Computed values

We ran r2SCAN meta-GGA on Pb3SeTe2 in Immm and found that its theoretical density is 8.002 g/cm³, its average nearest-neighbor distance is 3.163 Å, its lattice constant a is 4.531 Å, its b-axis length is 6.434 Å, its lattice parameter c is 13.61 Å and its mean Pb-site bond distance (CN = 6) is 3.211 Å.